[HSE06] Rb2LiGaF6 [R-3m], (0001) surface, ending in half a plane of Li over Rb, from the bulk band edges: electron affinity χ = -0.34 eV
[r2SCAN with HSE06 band edges] Al4Sc2Ba6O15 [P2/c], vacancy on the Ba sublattice, 4g site at (0.03, 0.25, 0.59), under growth conditions most favorable to the defect (remark: further charges may be stable): formation energy with the Fermi level at midgap = 0.88 eV
[r²SCAN] theta-Al2O3, excess electron self-trapped as a small polaron (remark: no self-trapped carrier was found): self-trapping energy = 0.00 eV
[r2SCAN with HSE06 band edges] PtN2 [Pa-3], interstitial H: (+/0) thermodynamic transition level above the valence band edge = 1.29 eV, (+/0) thermodynamic transition level below the conduction band edge = 1.16 eV, (0/-) thermodynamic transition level above the valence band edge = 1.92 eV, (0/-) thermodynamic transition level below the conduction band edge = 0.53 eV
[HSE06] Al3AgAs2Te2 [P-4m2], vacancy on the Ag sublattice: (0/-) thermodynamic transition level above the valence band edge = 0.09 eV, (0/-) thermodynamic transition level below the conduction band edge = 1.44 eV
[r2SCAN with HSE06 band edges] HfO2 [Pca21], P on O's site, site 4a at 0.13 0.43 0.36 (remark: further charges may be stable): no. of unpaired e⁻ (charge +3) = 0.00, no. of unpaired e⁻ (charge +1) = 0.00, no. of unpaired e⁻ (charge 0) = 1, no. of unpaired e⁻ (charge -1) = 0.00
[r²SCAN] RhLaGe3 [I4mm], (1 0 0)-oriented surface, RhLaGe3 termination above RhLaGe3: shift of the outer La atoms toward the vacuum, relative to the slab midplane = -0.20 Å, shift of the outer Rh atoms toward the vacuum, relative to the slab midplane = -0.17 Å, shift of the outer Ge atoms toward the vacuum, relative to the slab midplane = 0.06 Å
[r²SCAN] Hf0.625Cr0.375O2 [P21/c], random solid solution: cell volume per atom = 10.6 Å³/atom
[r2SCAN with HSE06 band edges] MgGe2O5 [P-1], Dy-for-Mg substitution (remark: further charges may be stable): non-4f unpaired-electron count for net charge +1 = 0.00, non-4f unpaired-electron count for net charge 0 = 1
[r2SCAN+U+rVV10] rhombohedral CrBr3, (01-15)-oriented surface, Br termination above Br: position of filled surface states above the valence band edge = 0.26 eV, E_CBM − ESS (lowest unoccupied surface state) = 0.42 eV, scalar surface stress ½ Tr f (positive if tensile) = 0.0 N/m
[r2SCAN+rVV10] Mo6AgTe6 [C2/m], (0 0 1)-oriented surface, Ag termination above Te and, on the other side, Te termination above Te and Mo: average surface energy of the two slab faces = 0.40 J/m^2, mean direction-averaged surface stress (tensile positive) = 0.0 N/m
[HSE06] BaTeF6 [Fdd2], (0 1 0)-oriented surface, F termination above F, from the bulk band edges: ionization potential (IP) = 9.60 eV